Calculated properties

With DFT (r2SCAN), we obtain for an O atom (bonded to 2 In and 1 Ga; 1.94 Å from the defect) at interstitial H (charge -1; as a hydroxyl; nearest metals In at 2.6 Å, In at 2.7 Å, In at 2.9 Å, Ga at 3.1 Å and In at 3.3 Å) in a-InGaZnO₄ at a low density of 5.53 g/cm³ (remark: not checked against measurements; a learned potential made the glass; metals trap two of the electrons, and in HSE06 such forms are almost never as stable as charge +1; without the cell's charged background, about 0.2 eV higher per unit of positive charge; with the core hole its sign may differ) an initial-state O 1s core-level binding energy shift relative to the O average in the defect-free film of -0.15 eV and an initial-state ΔBE(O 1s) vs. the same atom without the defect of 0.26 eV.